Simulation summary

According to HSE06 hybrid DFT, a substitutional Sb impurity at the Se site in rhombohedral InSe (on the 3a site with 3 In neighbours at a mean 2.65 Å, with the pure elements as reservoirs) (remark: not checked against measurements) has a ΔHf (EF = E_VBM + Eg/2) of 1.86 eV, a most stable charge state with the Fermi level at midgap of -1 e, a ΔEf(q = 0) with the Fermi energy at the VBM of 2.17 eV and a ΔEf(q = -1) with the Fermi energy at the VBM of 2.44 eV.